Simulation summary

crystal; space group; case; theory; remark; result
SnSeS4; P2/m; at 2 GPa; HSE; -; computed Eg 1.52 eV
SbAs₃O₄F₄; P1; -; SevenNet-0+D3(BJ) (machine-learned potential); without LO-TO splitting; highest phonon wavenumber at q = 0 (without LO–TO splitting) 717 cm^-1